Computed values

| Crystal | Space group | System | Method | Remark | Result |
|---|---|---|---|---|---|
| CH2C(N)NH2 adsorbed on the Ni/Si termination of NiSi(111) | - | - | optB88-vdW//rev-vdW-DF2 | the same calculation in rev-vdW-DF2 missed its lab check | E_form (ref. CH4(g), NH3(g), H2(g)) 1.14 eV |
| Zr at the Σ11 (332)[1-10] symmetric tilt grain boundary in bcc Mo | - | one impurity atom per 0.93 nm² | RPBE | only its sign in r2SCAN was checked against measurements | Rice-Wang change in work of separation per solute atom, solute left in its as-cleaved position (negative if embrittling) 0.01 eV |
| dehydrated amorphous SiO2 with strained, exposed Si sites and 1.4 free OH/nm² | - | C atom (in C5H5Mg; bonded to H, 2 C and Mg; one of 5 alike) of reacted MgCp2 (split into C5H5Mg (on O) and C5H5 (on Si)), adsorbate coverage of 0.69 per nm² | PBEsol ΔSCF on r²SCAN+rVV10 geometries | its lab check passed, but had no case like this; one small patch, and a learned potential made the glass; the surface is metastable, as it has a lower form; other products may be lower | C 1s core ionization energy (relative to the vacuum level of the surface with no adsorbate, calibrated using one experimental peak) 290.33 eV |
| Ti(NMe2)4 adsorbed on bare MgO(100) | - | intact molecule, surface coverage 0.71 nm^-2 | rev-vdW-DF2//r²SCAN+rVV10 | not checked against measurements | adsorption energy, defined as E(adsorbate/surface) − E(surface) − E(free adsorbate) -0.81 eV |
| amorphous In-Ga-Zn oxide (In:Ga:Zn = 2:1:2) | - | O atom (bonded to 1 In, 1 Ga and 2 Zn; 3.39 Å from the defect) at an O vacancy holding one H (charge +1; as H on metal; the missing O was bonded to 2 In and 2 Zn; nearest metals Zn at 1.8 Å, Zn at 1.9 Å, In at 2.2 Å, In at 2.6 Å and Ga at 3.4 Å) | LAK on r²SCAN geometries | such values missed their lab check; a learned potential made the glass | ¹⁷O quadrupole coupling C_Q (eQV_zz/h) 1.33 MHz |
| H interstitial in 1:1:2 (In:Ga:Zn) amorphous In-Ga-Zn oxide | - | q = 0, H–Zn = 1.67 Å, H–In = 2.19 Å, nearest O at 2.17 Å from H | r2SCAN meta-GGA | a learned potential made the glass | Q_B(H) -0.20 e |
| β-N4Si3 | - | V_N-C_N complex, global-minimum configuration found for each charge state | HSE06 hybrid DFT | the supercell may bias an open shell's anisotropy; not checked against measurements | E_f(strained) − E_f(unstrained) for q = -1 at E_F = E_VBM, hydrostatic ΔV/V_0 = -1.5% 5 meV; E_f(strained) − E_f(unstrained) for q = -1 at E_F = E_VBM, hydrostatic ΔV/V_0 = +1.5% -25 meV; ΔE_form (-2% biaxial strain, (001) plane, q = -1, E_F at VBM) -127 meV; ΔE_form (+2% biaxial strain, (001) plane, q = -1, E_F at VBM) -71 meV; E_form(ε = -1%) − E_form(ε = 0), uniaxial σ ∥ [100], q = -1, E_F = E_V, lowest-energy orientation -123 meV; E_form(ε = +1%) − E_form(ε = 0), uniaxial σ ∥ [100], q = -1, E_F = E_V, lowest-energy orientation -129 meV |
| gaseous Rh(O2CH)2 | - | name: bis(formato)rhodium | B2GP-PLYP-D3(BJ)//ωB97X-D3(BJ) | not checked against measurements; a ground state's spin is unsure | adiabatic ionisation energy 9.20 eV |
| zinc-blende GaP | F-43m | Al_Ga, each chemical potential set to the energy per atom of the pure element | HSE06 hybrid DFT | not checked against measurements | formation energy with the Fermi level at midgap -0.41 eV; stable charge state q at midgap E_F 0.00 e; E_f(q = 0, E_F = E_VBM) -0.41 eV |
| polar orthorhombic (Pca21) Hf0.5Zr0.5O2 with La on 6.25% of the cation sites and P on 6.25% of the cation sites | - | stress-free, one quasi-random Hf14Zr14La2P2O64 cell | DFT (PBEsol) | not checked against measurements; the polar phase is strongly distorted; a more distorted form of the stress-free polar phase is lower | a-axis lattice constant 5.302 Å; lattice constant b 5.071 Å; c 5.108 Å |
| 4H-CSi | - | N_i-N_i complex, 4H polytype, charge -1, spin 1/2, about C1 symmetry, nucleus: Si with 4 C at 1.85 to 1.90 Å, 2.52 Å from the atom with the most spin | PBEsol on HSE06 geometries | this charge is never the stable one; the isotropic part lacks core polarization | ²⁹Si a_iso -127 MHz; anisotropic ²⁹Si hyperfine constant b (A∥ = a + 2b) -11.2 MHz |
| bixbyite-type In2O3(111) with 0.6 HF per nm² adsorbed on the clean surface | - | surface area of 1.78 nm² per cell | r²SCAN+rVV10 | - | vacuum-referenced valence-band maximum (VBM) of the slab -6.38 eV; E_CBM − E_vac of the slab -4.97 eV |